| Compound | Space group | Case | Functional | Remark | Result |
|---|---|---|---|---|---|
| Ga,Ta-codoped polar orthorhombic Hf0.5Zr0.5O2 (Pca2₁) with 12.5% Ga and 12.5% Ta on the cation sites | - | fully relaxed, one Hf12Zr12Ga4Ta4O64 special quasirandom structure (SQS), single-domain, x_1 along the long axis and x_3 along P, with P referenced to fluorite | r²SCAN+rVV10 | not checked against measurements; functionals disagree widely | piezoelectric constant e33 -2.11 C/m² |
| Pca21-phase Hf0.5Zr0.5O2 with aluminum on 6.25% of its cation sites, 1.56% of its O sites vacant to compensate and a further 1.56% vacant without compensation | - | zero stress, one Hf15Zr15Al2O62 special quasirandom structure (SQS) | HSE06 | not checked against measurements | computed band gap (counting any defect levels) 2.2 eV |
| NH2 adsorbed on Ru(0001) precovered with 1.3 dmpd per nm² | - | 1.59 nm² cell, dmpd: 2,4-dimethylpentadienyl | rev-vdW-DF2 | this method missed its lab check on clean surfaces; the clean surface's cell may differ in width | change in adsorption energy from the clean surface (positive if weaker) 0.12 eV |
| Cu | Fm-3m | pulled along [111] under a steady isostatic pressure of 8 GPa, otherwise free to deform, stress and strain zeroed after pressurization | r2SCAN | - | strain enthalpy (at 1% tensile strain) 1.0 meV/atom; strain enthalpy (at 2.5% tensile strain) 5.8 meV/atom; strain enthalpy (at 5% tensile strain) 22.0 meV/atom; strain enthalpy (at 7.5% tensile strain) 47.2 meV/atom; strain enthalpy (at 10% tensile strain) 79.6 meV/atom |
| the gas-phase oxidative addition Ru(dmbd)(CO)2 + SiH4 → RuH(SiH3)(dmbd)(CO)2 | - | dmbd: 2,3-dimethylbutadiene | PBE0-D3(BJ)//ωB97X-D3(BJ) | the same calculation in ωB97M-V missed its lab check on transition metals' reaction enthalpies; the bond is only partly broken in the product | reaction enthalpy at 298 K -112.9 kJ/mol |
| antipolar orthorhombic (Pbca) HfO2 with Y on 3.12% of the cation sites and Ta on 3.12% of the cation sites | - | stress-free, one quasi-random Hf30YTaO64 cell | HSE06 on r²SCAN+rVV10 geometries | not checked against measurements | highest filled level relative to the polar Pca21 phase's (aligned at the anions) -0.13 eV; lowest empty level relative to the polar Pca21 phase's (aligned at the anions) -0.05 eV |
| Cu2O(100) with 5.6 bridging OH per nm² (a model of copper's native oxide) | - | reaction O-H* + MoO2Br2 → O-MoO2Br* + HBr, 1.43 nm² cell, gas at 10 Pa | transition-state theory on optB88-vdW//r²SCAN+rVV10 | r2SCAN+rVV10 missed its lab check on sticking probabilities; an electron probably moves on adsorption; its electronic state is in doubt; the path was followed in a higher electronic state | Arrhenius activation energy of the reaction from the adsorbed state (250 °C) 0.54 eV; log10 of the rate constant of the reaction from the adsorbed state in s⁻¹ (250 °C) 7.8 |
| cyclo[CH2CH2CH2CH2CH2CH2] adsorbed on Rh(211) | - | - | optB88-vdW//rev-vdW-DF2 | the same calculation in rev-vdW-DF2 missed its lab check on binding energies | harmonic free energy of adsorption at 10 Pa (200 °C) 0.18 eV; harmonic free energy of adsorption at 10 Pa (300 °C) 0.41 eV; harmonic free energy of adsorption at 10 Pa (400 °C) 0.63 eV |
| amorphous InGaZnO4 (cooled at 270 K/ps) | - | In atom (neighbours O at 2.10, 2.11, 2.12, 2.12 and 2.29 Å; nearest metal Ga at 3.33 Å; 2.24 Å from the defect) at an O vacancy (charge +2; the missing O was bonded to 3 In and 1 Ga; nearest metals In at 2.0 Å, In at 2.2 Å, Ga at 2.8 Å, In at 2.8 Å and In at 3.5 Å) | r²SCAN ΔSCF | not checked against measurements; a learned potential made the glass; the structure isn't a minimum in HSE06; includes a lasting rearrangement of the glass; without the cell's charged background, about 0.2 eV higher per unit of positive charge | core-level In 3d binding-energy shift (relative to its element's mean in the defect-free film) 0.18 eV |
| rearranged form of fluorinated β-Ga2O3(010), with terminal F and bridging F, after replacing 4.4 O per nm² by 2 F each | - | reaction O(surface) + F2(g) → 2 F(surface) + 1/2 O2(g), 1.37 nm² cell | r²SCAN+rVV10 | not checked against measurements; a rebuilt layer, which a real surface needn't reach | mean reaction energy (from zero up to this coverage) -4.19 eV |
| the transition state for diffusion of O into the Al-terminated Al3Ta(110) surface | - | the most weakly bound atom of an adsorbed layer of 4.3 O atoms/nm² (3 per cell), with the others left on the surface, between its most stable site up to 2.15 Å deep and that 2.15 to 5 Å deep | rev-vdW-DF2 | - | height of O above the clean surface's top atoms -2.90 Å; distance from O to the nearest Al 1.78 Å; distance from O to the nearest other O of the layer 4.65 Å; Bader charge of O -1.75 e |
| gas-phase dissociative ionization e⁻ + SiHMe(OEt)2 → SiMe(OEt)2 + H⁺ + 2 e⁻ | - | - | CCSD(T)//ωB97X-D3(BJ) | not checked against measurements | thermochemical threshold energy at 0 K 17.68 eV |
| W at the coincidence interface of Cu(111) with bcc Ta(110) | - | one solute atom per 0.78 nm², matched at 14:10 surface cells, rotated by 10.2°, Ta strained by 3.1% and -2.7% | PBEsol | the same calculation in r2SCAN missed its lab check; an idealized interface, with no sites tried inside the Ta; the conductor would break within itself first | Rice-Wang change in the work of separation per solute atom (negative if embrittling) (solute on the Ta fracture surface) 1.14 eV |
| vacant N site near the boundary between SiO2 and GaN(1-100) | - | 0.6 Å into the GaN from interface 2, at a site bonded to 3 Ga + 1 Si, Fermi level at the VBM of GaN, against N2 molecules | HSE06 | one site in one model; not checked against measurements | formation energy (charge -1) 6.95 eV |
| the gas-phase dissociative electron attachment e⁻ + AlFCl2 → AlCl2 + F⁻ | - | - | r²SCAN-D4//ωB97X-D3(BJ) | not checked against measurements | thermochemical threshold energy at 0 K 3.17 eV |
| isolated system of one neutral silicon atom and one neutral potassium atom | - | lowest-energy state found, μ > 0 for K(δ+) polarity | scalar-relativistic r²SCAN | - | dipole moment (1 Å apart) 4.45 D; dipole moment (1.1 Å apart) 4.76 D; dipole moment (1.2 Å apart) 5.10 D; dipole moment (1.3 Å apart) 5.44 D; dipole moment (1.4 Å apart) 5.74 D; dipole moment (1.5 Å apart) 5.98 D |
| isolated system of one neutral neon atom and one neutral cesium atom | - | head-on approach along the lowest potential curve found, at the stated c.m. energy | scalar-relativistic CCSD(T) | not checked against measurements | distance of closest approach (at 1000 eV) 0.511 Å |
| hydroxylated wurtzite ZnO(0001) with 5.6 bridging OH per nm², after replacing 0.9 OH per nm² by Br | - | 1.08 nm² supercell | r²SCAN+rVV10 | a rebuilt layer, which a real surface needn't reach; the polar slab has an unscreened field | mean Bader charge (added Br bonded to 2 Zn) -0.66 e; mean Br-Zn bond length (added Br bonded to 2 Zn) 2.635 Å |
| C DB with three Si nearest neighbours near the interface of SiO2/4H-SiC, polar faces | - | 0.8 Å into the 4H-SiC from interface 2, the C face, (000-1), of 4H-SiC against SiO2, total charge 0, reaction: C• + H2O → C-OH + H | RPBE + transition-state theory with a kT/h prefactor | one path at one site in one model; not checked against measurements | log10 of the zero-point-corrected forward rate per second (at 125 °C) -12.0; log10 of the zero-point-corrected forward rate per second (at 400 °C) -1.6; log10 of the zero-point-corrected reverse rate per second (at 125 °C) 3.5; log10 of the zero-point-corrected reverse rate per second (at 400 °C) 7.5 |
| gaseous ReI5⁻ | - | quartet, anion of: rhenium pentaiodide | ωB97X-D3(BJ) | - | shortest Re-I distance (center to ligand) 2.548 Å; longest Re-I distance (center to ligand) 2.634 Å; smallest I-Re-I angle 89 degrees; largest I-Re-I angle 163 degrees |
| rutile TiO2 with 1 Mg_Ti and 1 V_O per 8-f.u. cell | - | most energetically favorable configuration examined, (110) film with -2% biaxial misfit strain, symmetry Cm, ideal rutile parent-cell axes a ≤ b, constant-strain monodomain response at 0 K | PBEsol | the same calculation in r2SCAN+rVV10 missed its lab check; for one orientation of the dopants; the cell is polar, so this may be a frozen ferroelectric's response; undoped rutile TiO2 comes out much too soft | permittivity between fields of ±1 MV/cm (normal to the film) 73.2; polarization induced by 1 MV/cm (normal to the film, in the stiffer sense) 6.16 μC/cm²; energy density stored at 1 MV/cm (normal to the film, in the stiffer sense) 2.97 J/cm³ |
| wurtzite ZnO with Li on 25% of the cation sites and B on 25% of the cation sites | - | stress-free, one quasi-random Zn24Li12B12O48 cell | HSE06 | not checked against measurements | longitudinal sound speed along c at open circuit 5.28 km/s |
| La_Hf defect at the head-to-tail 90° (011) domain wall in Pca21 HfO2 | - | twin by axis permutation (a,c,b), exchanging b and c, net defect charge -1, position (0, 0, 0) in the nonpolar prototype cell, A_wall = 74 Å² per defect | r²SCAN on r²SCAN+rVV10 geometries | not checked against measurements; the periodic cell distorts the wall's potential step; the wall slides freely from some places; the wall is held partway through a step, so it depends on the defects' spacing; uncorrected for its images' field, which can attract the wall | binding energy to the wall (positive if they attract) 0.158 eV |
| Si(100)-(2×1), with one H on each dimer atom | - | etch step (*Si)2(*SiH)SiH + HCl(g) → (*Si)2SiHCl + *SiH2 (HCl breaking the Si-Si dimer bond; doped with As; As in place of a subsurface Si, two bonds from the site), 1.18 nm² cell | RPBE//r²SCAN+rVV10 | r2SCAN+rVV10 missed its lab check on barriers; a state is metallic, and so sensitive to the k-mesh; for very heavy doping, and the dopant's effect is uncertain by about 0.1 eV | activation barrier (from the adsorbed state) 1.29 eV; transition-state energy (relative to the separated reactants) 1.36 eV; reverse barrier 1.67 eV; overall barrier (largest rise from any state to a later one) 1.36 eV |
| amorphous InGaZnO_x (In/Ga/Zn molar ratio 1/3/2) | - | Ga atom (bonded to 5 O; 3.57 Å from the defect) at interstitial H (charge -1; as H on metal; nearest metals Zn at 1.9 Å, In at 1.9 Å, Ga at 2.6 Å, In at 2.8 Å and Zn at 2.8 Å) | r2SCAN | such values missed their lab check; a learned potential made the glass; usually not the lowest form at this charge; includes a lasting rearrangement of the glass; the sign means little, as η is near 1 | quadrupole coupling C_Q of ⁷¹Ga 14.6 MHz; field-gradient asymmetry η 0.98 |
| second transition state in the aqueous cleavage of the Si-Si bond of Si(SiH3)(PH2)(OH)-SiH3 (a cluster model of silicon with phosphorus) by F⁻ | - | 3 further explicit waters, etchant at 1 mol/L, associative path; at this point: Si-Si breaks | ωB97M-V/SMD//B3LYP-D4 | - | Si-Si Wiberg bond order (bond to the leaving group) 0.10; intrinsic atomic orbital charge on the central Si 1.21 e; intrinsic atomic orbital charge on the leaving Si -0.28 e |
| interstitial H at the coincidence interface of B20 CoSi(001) with Ru(0001) | - | one solute atom per 0.96 nm², with Ru strained 2.5% and -1.4% to fit a 5:15 surface-cell match at 11.6° rotation | PBEsol | not checked against measurements; an idealized interface, with no sites tried inside the Ru; the interface was relaxed in a higher electronic state | segregation energy from an interstitial site in bulk CoSi (negative if bound) (most stable site) -0.71 eV |
| gas-phase dissociative ionization e⁻ + PhSH → Ph + SH⁺ + 2 e⁻ | - | parent molecule: benzenethiol | ωB97M-V//ωB97X-D3(BJ) | not checked against measurements | thermochemical threshold energy at 0 K 14.13 eV |
| gas-phase reaction HfCpCl3 + Si(OH)(OSiH3)3 → Hf(OSi(OSiH3)3)Cl3 + CpH | - | second reactant: a molecular model of a lone silanol; surface modeled: silica | PW6B95-D3(BJ)//ωB97X-D3(BJ) | not checked against measurements | reaction enthalpy at 298 K 5.9 kJ/mol |
| amorphous Al2O3 with 7.2 OH per nm² | - | reaction C4H7O2* + H* → C3H8 + CO2* at a full inhibitor layer of butanoic acid (bound by nPrCOOH + OH* → C4H7O2* + H2O; 4.5 per nm²), 1.11 nm² cell | r²SCAN+rVV10 | this method missed its lab check on layers' densities and losses; one patch of a glass that a learned potential made; the slab has a lower form | activation barrier 2.53 eV |
| isolated system of one neutral iodine atom and one neutral iridium atom | - | most stable electronic state found, E = 0 for the dissociated atoms | scalar-relativistic MP2 | not checked against measurements; lacks spin-orbit coupling, which matters here | interaction energy (2 Å apart) -0.045 eV; interaction energy (2.2 Å apart) -2.141 eV |
| gaseous SnI3⁺ | - | singlet, cation of: tin triiodide | ωB97X-D3(BJ) | - | Sn-I distance (center to ligand) 2.547 Å; I-Sn-I angle 120 degrees |